## short-circuited metal-insulator-metal stack (metal: Mo(110), insulator: wurtzite Al$_{0.67}$Sc$_{0.33}$N(0001)), 8 cation planes thick, ordered alloy with zigzag chains of the rarer cation, bcc Mo strained to fit the film, single domain, with Ti in place of the metal of the electrode's first plane at its top interface, polarized away from the top interface, at the interface that the polarization points toward
r²SCAN+rVV10 results
remark: not checked against measurements
areal density of Sc(film)–Mo(electrode) contacts: 18.1 per nm²
smallest interatomic separation between film-side Sc and electrode-side Mo: 2.78 Å
average Sc(film)–Mo(electrode) bond length: 3.48 Å